First-principles data

compound & case & functional & remark & reaction energy of the ligand's uptake [eV] \\
\hline
fivefold-coordinated site on the α-AlF$_{3}$ (01$\bar{1}$2) surface & reaction Al(NMe2)2* + F* + HNMe2(g) → Al(NMe2)3* + HF(g) at a top Al atom (originally bonded to 5 F), cell area 1.92 nm² & rev-vdW-DF2//r2SCAN+rVV10 & not checked against measurements; a state may be metastable & 1.34 \\
YF3(010) & reaction Y* + F* + CH4(g) → Y(CH3)* + HF(g) at a top Y atom (originally bonded to 8 F), 1.66 nm² cell & r2SCAN+rVV10 & not checked against measurements & 2.97 \\
MgCl$_{2}$(10$\bar{1}$4) slab & reaction Mg(PMe3)* + PMe3(g) → Mg(PMe3)2* at a top Mg atom (originally bonded to 5 Cl), cell area 1.56 nm² & HSE06-D3(BJ)//r2SCAN+rVV10 & not checked against measurements; a state may be metastable & -0.36 \\
HfF4(100) & reaction Hf(CO)* + CO(g) → Hf(CO)2* at a top Hf atom (originally bonded to 6 F), 1.52 nm² cell & RPBE//r2SCAN+rVV10 & not checked against measurements & 0.36 \\
chlorinated m-HfO$_{2}$($\bar{1}$11), Cl areal density 9.2 × 10¹⁴ cm⁻² & reaction HfH3* + Cl* + H2(g) → HfH4* + HCl(g) at a top Hf atom (originally bonded to 4 O and 3 Cl), cell area 1.31 nm² & ωB97M-V//r2SCAN+rVV10 & not checked against measurements; includes the strain of a crowded layer; may include a rearrangement of the surface & 1.81 \\
fluorinated β-Ga2O3(010), with 11.6 F per nm² & reaction Ga* + F* + HI(g) → GaI* + HF(g) at a top Ga atom (originally bonded to 3 F and 2 O), 1.37 nm² cell & HSE06-D3(BJ)//r2SCAN+rVV10 & not checked against measurements; the surface is metastable, as it has a lower form & -1.01 \\
fluorinated α-Al2O3(0001), with 10.2 F per nm² & reaction Al* + F* + Hacac(g) → Al(acac)* + HF(g) at a top Al atom (originally bonded to 3 F and 3 O), in a rebuilt form of the surface, 1.37 nm² cell & RPBE//r2SCAN+rVV10 & not checked against measurements; the starting site has a lower form; the surface has many rebuilt forms, and lower ones may exist & -0.59 \\
MgF$_{2}$(110) slab & reaction Mg* + F* + SiCl4(g) → MgCl* + SiFCl3(g) at a top Mg atom (originally bonded to 5 F), cell area 1.58 nm² & HSE06-D3(BJ)//r2SCAN+rVV10 & not checked against measurements; a state may be metastable & 0.28 \\
NiF$_{2}$(110) slab & reaction Ni* + F* + CH4(g) → Ni(CH3)* + HF(g) at a top Ni atom (originally bonded to 5 F), cell area 1.20 nm² & ωB97M-V//r2SCAN+rVV10 & not checked against measurements & 2.33 \\
LaF3(0001) & reaction La* + F* + SiH4(g) → LaH* + SiH3F(g) at a top La atom (originally bonded to 9 F), 1.33 nm² cell & HSE06-D3(BJ)//r2SCAN+rVV10 & not checked against measurements & 1.01 \\
CaF$_{2}$(111) slab & reaction Ca(acac)* + F* + Hacac(g) → Ca(acac)2* + HF(g) at a top Ca atom (originally bonded to 7 F), cell area 1.52 nm² & ωB97M-V//r2SCAN+rVV10 & not checked against measurements; crowded by its periodic images & 0.29 \\
fluorinated m-ZrO$_{2}$($\bar{1}$11) with 18.0 F/nm² & reaction ZrCl* + F* + SiCl4(g) → ZrCl2* + SiFCl3(g) at a top Zr atom (originally bonded to already come out onto the surface, 6.4 Å from its site, and has 6 F), reconstructed surface, 1.33 nm² cell & ωB97M-V//r2SCAN+rVV10 & not checked against measurements; the surface has many rebuilt forms, and lower ones may exist; the surface is metastable, as it has a lower form & -0.26 \\
LiF(100) & reaction Li* + CO(g) → Li(CO)* at a top Li atom (originally bonded to 5 F), 1.18 nm² cell & r2SCAN+rVV10 & not checked against measurements & -0.16 \\
NiCl$_{2}$(10$\bar{1}$4) slab & reaction Ni* + Cl* + CH3COOH(g) → Ni(CH3COO)* + HCl(g) at a top Ni atom (originally bonded to 5 Cl), cell area 1.44 nm² & rev-vdW-DF2//r2SCAN+rVV10 & not checked against measurements & 0.36 \\
SnF4(001) & reaction Sn* + F* + Ga(NMe2)3(g) → Sn(NMe2)* + GaF(NMe2)2(g) at a top Sn atom (originally bonded to 6 F), 1.65 nm² cell & r2SCAN+rVV10 & not checked against measurements & -0.72 \\
AlOF (amorphous) & reaction Al(Me2amd)2* + F* + H(Me2amd)(g) → Al(Me2amd)3* + HF(g) (Me2amd = N,N'-dimethylacetamidinate) at a top Al atom (originally bonded to 4 F and 2 O), reconstructed surface, 1.39 nm² cell & rev-vdW-DF2//r2SCAN+rVV10 & not checked against measurements; a state may be metastable; one site of one small amorphous model & 1.22 \\